Computed values

| Compound | Space group | Method | Result | experimental value |
|---|---|---|---|---|
| Sc2TeSe2 | Immm | r2SCAN | average electronic dielectric constant 9.80; ⟨ε_static⟩ 20.2; mean polar optical phonon energy 34 meV; mean energy of the phonon modes ⟨E_ph⟩ 19 meV | - |
| CuHg2AlS4 | I-4 | r2SCAN | average electronic dielectric constant 8.45 | - |
| Bi2TeSe2 | R3m | r2SCAN+rVV10 and r2SCAN | average electronic dielectric constant 18.01 | - |
| bowieite (rhodium(III) sulfide) | - | r2SCAN | average electronic dielectric constant 20.53 | - |
| AgVO2(SeO3) | Pbcm | r2SCAN | average electronic dielectric constant 5.33 | - |
| BaAg2GeSe3S | P1 | r2SCAN+rVV10 and r2SCAN | average electronic dielectric constant 6.82 | - |
| SrZnSnF6 | P312 | r2SCAN | average electronic dielectric constant 2.68 | - |
| LiScAs2O7 | C2 | r2SCAN | average electronic dielectric constant 3.21 | - |
| lithium tantalate | Pnma | r2SCAN | average electronic dielectric constant 4.56 | LiTaO3 (R3c): electronic permittivity = 4.75 (single crystal, at 500 nm, along c, square of index near 500 nm, not long-wavelength limit) |
| Ba8ZrTi7O24 | I4mm | r2SCAN | average electronic dielectric constant 5.36 | - |
| In2Se3 | Imm2 | r2SCAN+rVV10 and r2SCAN | average electronic dielectric constant 7.04 | In2Se3 (phase not stated): electronic permittivity = 9.53 |
| NaSmTe2 | R-3m | r2SCAN | average electronic dielectric constant 6.80; ⟨ε_static⟩ 14.9; mean polar optical phonon energy 21 meV; mean energy of the phonon modes ⟨E_ph⟩ 13 meV | - |